Calculated properties

Calculations on Ga<sub>12</sub>RuY<sub>4</sub> in Im-3m, no. 229 with r2SCAN meta-GGA yield an electronic DOS at the Fermi energy of 0.43 per eV per atom.
With r2SCAN meta-GGA, we obtain for Sr2IrIn8 in P4/mmm an imaginary dielectric function ε<sub>2</sub> (interband only) at 3 eV of 7.1 and an imaginary dielectric function ε<sub>2</sub> (interband only) at 5 eV of 4.9.
Calculations on Ag<sub>2</sub>HfK<sub>2</sub>S<sub>4</sub> in C222, no. 21 with r²SCAN+rVV10 yield a ΔH<sub>f</sub> of -1.16 eV/atom.
Calculations on FeO<sub>5</sub>Sr<sub>2</sub>Y in Cmc2<sub>1</sub>, no. 36 with r²SCAN+U shifted to the HSE06 gap yield a direct absorption edge (α = 1 μm⁻¹) of 4.39 eV, a theoretical excess of the optical onset over the energy gap of 0.13 eV, a direct absorption edge (α = 10 μm⁻¹) of 4.70 eV, a coefficient of direct absorption for 589 nm light of 0.00 per μm and a maximum theoretical PV efficiency for a 0.5-micrometer-thick absorber (direct absorption only) of 0.0 %.